Computed values

We ran r2SCAN-D4/SMD//B3LYP-D4 on the Si-Si bond scission of the C-doped Si model cluster SiF3-SiH2CH3 by OH⁻ in water (3 further explicit waters, etchant at 1 mol/L, associative path) (remark: this method missed its lab check) and found that its Gibbs energy of activation at 25 °C taken as the largest increase from the reactants or any preceding minimum is 90.0 kJ mol⁻¹ and its decadic logarithm of the Eyring–Polanyi rate per bond in s⁻¹ at 25 °C with etchant at 1 mol dm⁻³ is -3.0.
When 2H-stacked WS2 (P63/mmc) in which carbon substitutes for 2.08% of the sulfur atoms (impurity density 7.7×10²⁰ cm⁻³) (bulk layered crystal, periodic array of neutral dopants, at the undoped r2SCAN+rVV10 lattice, no spin-orbit coupling) is calculated with LAK on r2SCAN+rVV10 geometries (remark: not checked against measurements; the valence band edge is ill-defined), the doping-induced shift of the lowest VBM-derived level is -0.283 eV, the spectral weight of the lowest sublevel of the split valence band edge is 60 %, the energy shift upon doping of the second-lowest component of the split valence band maximum is 0.490 eV and the second-lowest-sublevel spectral weight of the split valence band edge Ev is 36 %.
When the (C_i + As_Si) complex in 4H-silicon carbide (in its lowest form at each charge) is calculated with HSE (remark: not checked against measurements), the change in defect formation energy at -1.5% volumetric strain under hydrostatic deformation, charge state 0 is 301 meV, the change in defect formation energy at +1.5% volumetric strain under hydrostatic deformation, charge state 0 is -294 meV, the strain-induced shift in formation energy under -2% in-plane biaxial strain on (001), charge state q = 0 is 940 meV, the strain-induced shift in formation energy under +2% in-plane biaxial strain on (001), charge state q = 0 is -939 meV, the strain-induced shift in formation energy for the lowest-energy defect orientation, uniaxial stress along [100], -1% strain, q = 0 is 34 meV and the strain-induced shift in formation energy for the lowest-energy defect orientation, uniaxial stress along [100], +1% strain, q = 0 is -269 meV.
When the (In_Ga + B_Ga) complex in wurtzite gallium nitride in P6_3mc (charge 0, C1 symmetry, local vibrational mode: the 5th highest of 7 found about its light atoms, in a phonon gap) is calculated with r²SCAN (remark: its lab check passed, but had no case like this; the defect has a further local mode, which wasn't calculated), the harmonic vibrational wavenumber is 463 cm-1 and the harmonic vibrational frequency with the defect's ¹¹B replaced by ¹⁰B is 467 cm-1.
When interstitial H next to interstitial O in β-Ga2O3 in C2/m (net spin 1 μB at charge 0 and 0 μB at charge -1, in a metastable form at charge -1) is calculated with HISS + one-dimensional multiphonon theory with HSE06 coupling (remark: one charge is never the lowest (negative U); depends on where the coupling is taken; such values missed their lab check badly, and real capture can be far faster), the σn (direct multiphonon, 300 K, q = 0) is 3.9e-16 cm².
When wurtzite Al0.67Sc0.33N with Hf on 8.33% of the cation sites and C on 8.33% of the anion sites (stress-free, one quasi-random Al28Sc16Hf4C4N44 cell, lowest unconstrained path found for polarization reversal in 48 formula units) is calculated with GGA-PBEsol (remark: not checked against measurements), the ΔEsw (switching barrier) is 35.2 meV per formula unit.
When a shorted capacitor of polar (Pca21) ZrO2 (001) between Hf(0001) electrodes (8 cation planes thick, hcp Hf strained to fit the film, abrupt single-domain model, polarization counted from cubic fluorite) is calculated with LDA on r2SCAN+rVV10 geometries (remark: the same calculation in HSE06 missed its lab check), the Φn (P pointing away from the interface) is 0.55 eV, the conduction-band offset from the electrode Fermi level (P toward the interface) is 0.40 eV, the φBp at the interface where P points from the electrode into the film is 3.23 eV and the hole Schottky barrier height with polarization pointing toward the interface is 3.38 eV.
We ran HSE on an As atom (bonded to 1 Ga at 2.45 Å, 1 Al at 2.58 Å and 1 In at 2.67 Å; 1.7 Å from the defect's centre; 0.8 Å into the In0.5Ga0.5As from the interface) at an As dangling bond (backed by one Al, one Ga and one In) with added F (charge -2; 0.1 Å into the In0.5Ga0.5As from the interface) in a stack of Al2O3 film on the As-terminated In0.5Ga0.5As(001) substrate (remark: one small model of the interface; the alloy is an ordered stand-in; the passivant doesn't stay bonded at the defect; the defect has rebonded away from its first site) and found that its ground-state intrinsic atomic orbital (IAO) charge on the arsenic atom is -0.33 e.
When the recoil ejection of Br from the surface of pristine Cu(110) after an uptake of 8.4 Br atoms nm⁻² (kick along the outward normal to the Br atom, which has 5 Br-Cu bonds to the surface and lies 0.16 Å below the highest atom, 0.72 nm² cell at 0 K) is calculated with r²SCAN, the mean length of its Br–Cu bonds with the surface prior to the kick is 2.73 angstrom, the q_Bader of the kicked Br (before the kick) is -0.43 e and the average net atomic charge (Bader) per Cu atom bonded to it before the recoil is applied is 0.21 e.
When platinum dialuminide (PtAl2) in Fm-3m (fluorite-type structure, under a constant hydrostatic pressure of 4 GPa, in shear on (001) along [110], other stresses relaxed, stress and strain counted from the hydrostatic state) is calculated with r²SCAN (remark: past the first instability in r2SCAN), the ε⊥ (normal to the slip plane) at shear strain γ = 31.5% is -12.0 % and the ε⊥ (normal to the slip plane) at shear strain γ = 35% is -14.7 %.
We ran r²SCAN on a Ga atom (bonded to 5 O; 3.91 Å from the defect) (the higher in coupling of 2 such) at an O vacancy holding two H (charge +2; as one H on metal and a hydroxyl; the missing O was bonded to 1 In and 2 Ga; nearest metals Ga at 1.9 Å, In at 2.1 Å, Ga at 2.5 Å, In at 3.1 Å and Ga at 3.5 Å) in a-In–Ga–Zn–O with cation ratio In:Ga:Zn = 2:3:1 (remark: such values missed their lab check; a learned potential made the glass) and found that its ⁷¹Ga QCC (C_Q) is 18.5 MHz and its asymmetry parameter η of the electric field gradient tensor is 0.24.
We ran rev-vdW-DF2 on the band of the Hf-Cl stretch of Cl bonded to Hf (one mode per cell) at the reacting site before the step O-HfCl2(OH)* + H2O → O-HfCl(OH)2* + HCl (earlier: HfCl4 binds at O-H and loses Cl as HCl, then H2O replaces the grafted group's Cl with OH, releasing HCl) on hydroxylated α-cristobalite SiO2(101) (single silanols, 4.9 OH/nm²) (1.6 nm² cell) (remark: such values missed their lab check in r2SCAN+rVV10; less sure, as it couples to atoms that were held) and found that its ω_harm is 363 cm-1.